Computed values

orthorhombic W₂NbTaS₈ in Imm2 was studied in vdW-DF-C09, where its mean density of states in a window of roughly ±0.4 eV centred on E_F equals 0.345 states/eV per atom.
Si4Ge3C in P-43m was studied in MACE-MPA-0 (machine-learned potential), where its V/N equals 18.4 Å³ per atom.
cubic ordered Mg₀.₇₅Zn₀.₂₅Se in P4̄3m was studied in rev-vdW-DF2, where its theoretical E_g equals 1.90 eV.
Within WC, a (101)-oriented surface of tetragonal TiSb₂ in I4/mcm (10.8 Å thick) is found to have an electron work function of 4.31 eV.
Within EAM (force field), the (001) surface of Pt in Fm-3m (7.9 Å film) is found to have a γ_surf of 2.18 J/m2. When Pt (Fm-3m) is measured, the mean surface energy is 2.28 J/m² (solid at melting point).
A 2D slab of monoclinic MoWS₂Te₂ in Cm (1-layer-thick film) was studied in r2SCAN+D3(BJ), where its electron effective mass m* equals 0.47 m_e.
Tantalum-site hafnium (HfTa) in hexagonal Fe₄MnTa in P6₃mc (x_Hf = 25%) was studied in revPBE, where its mean density of states in a window of roughly ±0.4 eV centred on E_F equals 0.974 states/eV per atom, its degree of spin polarisation around E_F equals 4.03 %, its total spin moment m_s of the cell equals 37.84 μ_B and its highest spin magnetic moment among all atomic sites equals 3.238 μ_B.
Within r²SCAN, a (001)-oriented surface of monoclinic NbYO₄ in P2/c (5.3 Å thick) is found to have a γ_surf of 0.99 J/m2.
Within GGA-PBEsol, a (001)-oriented surface of monoclinic Sn₂Ti₃Sb₂ in C2/m (16.1 Å thick) is found to have a mean density of states in a window of roughly ±0.2 eV centred on E_F of 0.822 states/eV per atom.
Within PBE+D3(BJ), a 2D slab of monoclinic MoTaS₄ in Pm (2 layers thick) is found to have an electron work function of 5.96 eV.
The (11-20) surface of In2GaTe2Se in P3m1 (8.4 Å film) was studied in GGA-PBEsol, where its electron work function equals 4.41 eV.
A 2D slab of rhombohedral Ga₂ZnS₄ in R3̄m (1-layer-thick film) was studied in PET-OMAD-S+D3(BJ) (machine-learned potential), where its cleavage energy equals 0.42 J/m2.
rhombohedral AlScGaInO₆ in R3 was studied in MACE-MPA-0 (machine-learned potential), where its K_0 equals 167 GPa.
monoclinic In₂SrBaO₅ in Cc was studied in HSE, where its theoretical max. energy gap near E_F equals 2.217 eV and its theoretical occupied-unoccupied gap equals 2.217 eV.
A (010)-oriented surface of orthorhombic TaAlO₄ in Pbcn (11.3 Å thick) was studied in GGA-PBE, where its theoretical direct band gap equals 3.435 eV.
Within GGA-PBEsol, trigonal Ga₃B₃As₅N in P31m is found to have a K_0 of 109 GPa.
Within DFT-LDA, a (001)-oriented surface of delta-TiN (17.0 Å thick) is found to have a mean density of states in a window of roughly ±0.2 eV centred on E_F of 0.429 states/eV per atom.
Within r²SCAN, a (100)-oriented surface of monoclinic Lu₄S₅O in C2 (19.6 Å thick) is found to have a γ_surf of 0.71 J/m2.
Within GGA-PBE, a (100)-oriented surface of tetragonal NiCoFe in I4mm (6.2 Å thick) is found to have a γ_surf of 2.34 J/m2.
Within r²SCAN, a neutral vacancy on the antimony sublattice (VSb) in orthorhombic GaMg₆Sb in Pmm2 (calculated in a cell of 32 atoms) is found to have a mean density of states in a window of roughly ±0.4 eV centred on E_F of 0.396 states/eV per atom.
The (10-10) surface of Ce2ZrO6 in P-3m1 (13.0 Å film) was studied in GGA-PBEsol, where its theoretical E_g equals 1.81 eV.
Within AM05, a (112̄0)-oriented surface of trigonal Ga₂InSbAs₂ in P3m1 (10.7 Å thick) is found to have a VBM depth below vacuum of 4.68 eV.
Within GGA-PBEsol, a 2D slab of Al₆Se₅S is found to have a VBM depth below vacuum of 5.95 eV.
Within GGA-PBEsol, a (110)-oriented surface of CsCl-type AlPd (6.5 Å thick) is found to have a mean density of states in a window of roughly ±0.2 eV centred on E_F of 0.412 states/eV per atom.